r2SCAN meta-GGA predicts that LiEuCl3 [Cmcm] has a formation energy of -2.5 eV/atom.
DFT (PBE) predicts that LiSmO2 (lithium samarium oxide) [Pnma] has an average volume per atom of 14 Å³/atom.